Computed values

Calculations on the (11-20) face of Al-V compound AlV (space group P-6m2) (slab thickness = 5.5 Å) with DFT-PBE yield a DOS within ~0.2 eV of EF of 1.110 states/eV per atom.
Calculations on the (11-20) face of Ni-Al compound NiAl2 (space group P-3m1) (slab thickness = 7.0 Å) with DFT-PBEsol yield a DOS within ~0.2 eV of EF of 0.573 states/eV per atom.
Calculations on a (100) film of Ti2SiGe (≈7-Å-thick layer, indices in the ordered crystal's lattice basis) with DFT (LDA) yield a DOS within ~0.2 eV of EF of 0.730 states/eV per atom.
Calculations on the (010) face of palladium nickel silicide (PdNiSi2) (space group Pmn21) (slab thickness = 21.5 Å) with vdW-DF2 yield a DOS within ~0.2 eV of EF of 0.344 states/eV per atom.
With RPBE, we obtain for TiGeSi (space group Fdd2) a DOS within ~0.2 eV of EF of 0.360 states/eV per atom.
Calculations on beta-ditantalum nitride with DFT-PBE yield a DOS within ~0.2 eV of EF of 0.351 states/eV per atom.
Calculations on the (110) face of Co-Ni-Al compound CoNi4Al5 (space group P4/mmm) (slab thickness = 4.0 Å) with DFT-PBEsol yield a DOS within ~0.2 eV of EF of 0.849 states/eV per atom.
With DFT-PBE, we obtain for the (10-10) face of hexagonal close-packed aluminum (slab thickness = 7.4 Å) a DOS within ~0.2 eV of EF of 0.420 states/eV per atom.
With optB88-vdW, we obtain for the (110) face of cubic tantalum carbide (slab thickness = 9.5 Å) a DOS within ~0.2 eV of EF of 0.377 states/eV per atom.
With DFT (r2SCAN), we obtain for the (110) face of Lu-Au-In compound LuAu2In (space group Fm-3m) (slab thickness = 7.4 Å) a DOS within ~0.2 eV of EF of 0.509 states/eV per atom.
With DFT (LDA), we obtain for the (10-11) face of tin arsenide (Sn4As3) (space group R-3m) (slab thickness = 7.2 Å) a DOS within ~0.2 eV of EF of 0.299 states/eV per atom.
With PBE+D3(BJ), we obtain for TaMoAs2I2 (space group Cm) (remark: doubtful) a DOS within ~0.2 eV of EF of 0.385 states/eV per atom.
With vdW-DF-cx, we obtain for the (110) surface of YInN2 (space group P4/mmm) (9.6 Å film) (remark: doubtful) a DOS within ~0.2 eV of EF of 0.062 states/eV per atom.
With DFT-PBE, we obtain for the (010) face of yttrium aluminum tin silicide (Y2AlSnSi2) (space group C2/m) (slab thickness = 6.2 Å) a DOS within ~0.2 eV of EF of 0.514 states/eV per atom.
With r2SCAN+D3(BJ)-ATM, we obtain for tantalum tungsten sulfide (TaWS4) (space group Cm) a DOS within ~0.2 eV of EF of 0.352 states/eV per atom.
Calculations on the (11-20) surface of RuIr (space group P-6m2) (5.4 Å film) with PW91 yield a DOS within ~0.2 eV of EF of 1.583 states/eV per atom.
Calculations on tetragonal zirconium trialuminide with DFT (LDA) yield a DOS within ~0.2 eV of EF of 0.269 states/eV per atom.
Calculations on Au3In (space group Pmmn) with BLYP yield a DOS within ~0.2 eV of EF of 0.317 states/eV per atom.
Calculations on a sheet of hafnium zirconium niobium telluride (HfZrNbTe6) (space group Cm) (2L) with r2SCAN+rVV10 yield a DOS within ~0.2 eV of EF of 0.457 states/eV per atom.
Calculations on the (10-10) face of manganese palladium telluride (MnPdTe2) (space group P-3m1) (slab thickness = 7.1 Å) with DFT-PBEsol yield a DOS within ~0.2 eV of EF of 0.572 states/eV per atom, a spin polarization around the Fermi energy of 25.70 % and a maximum local spin moment of 3.722 μB.
With DFT-PBE, we obtain for the (001) face of rock-salt hafnium nitride (slab thickness = 11.3 Å) a DOS within ~0.2 eV of EF of 0.322 states/eV per atom.
With DFT-PBEsol, we obtain for the (010) surface of TiTaSi4 (space group Amm2) (3.5 Å film) a DOS within ~0.2 eV of EF of 0.974 states/eV per atom.
With DFT (LDA), we obtain for titanium tin selenide (TiSnSe4) (space group P2/m) a DOS within ~0.2 eV of EF of 0.305 states/eV per atom.
With DFT (LDA), we obtain for the Co-Ru compound CoRu (space group R-3m) a DOS within ~0.2 eV of EF of 1.401 states/eV per atom, a mean magnitude of the group velocity on the Fermi surface of 3.997 10⁵ m/s and a maximum local spin moment of 0.000 μB.